Simulation summary

| Crystal | Space group | Case | Theory | Remark | Calculated smallest direct gap [eV] |
|---|---|---|---|---|---|
| C10H8I2N2Pt | C2/c | at 0.5 GPa | r²SCAN+D3(BJ)-ATM | - | 1.796 |
| W3MoSe6Te2 | Pmm2 | +2.25% shear, axes [010] and [001] | HSE06@PBE | - | 1.325 |
| In3GaN4 | I-42m | - | HSE06 | - | 0.991 |
| GeSi3O8 | P2/m | on the lattice of SnSi3O8 | PBEsol | - | 2.730 |
| K4Na2PBi | P-6m2 | on the lattice of K4Na2AsBi | WC | doubtful: the gap is so narrow that the bands may be crossed or inverted | 0.037 |
| SrLa2Te2F4 | I4/mmm | +2% uniaxial strain along [001] | LAK | - | 1.218 |
| CH4N2S | P21/c | at 8 GPa | r²SCAN+D4 | - | 4.027 |
| Ba2BiPO2Te3 | Cm | - | HSE06 | - | 1.645 |